Computed values

* amorphous Si2N2O, reaction Si-N + H2S → Si-SH + H-N of one molecule with one Si-N bond, at one 1.72 Å bond picked for a low transition state, with the attacked Si bonded to 1 O and 3 N, and the leaving N to 3 Si at angles of 87° and 122° to the bond, at the transition state: r²SCAN+rVV10 (remark: a learned potential made the glass; the attacked bond doesn't fully break) separation between the Si under attack and the departing N 1.80 angstrom, Si–S distance (attacked atom to the molecule's S) 2.92 angstrom, internuclear distance r from the transferred H to the S of the attacking molecule 2.00 angstrom, N(leaving)–H(transferred) distance 1.10 angstrom